r2SCAN run on asymmetric 61.9° grain boundary (1 -5 5)/(-7 -1 1) (Σ17) in fcc Al finished: area-normalized excess volume = 0.28 angstrom